ordered GeS0.5Te0.5 (R3m), at 2 gigapascals / DFT (LDA) (remark: without LO-TO splitting) / ω_max(Γ) 205 1/cm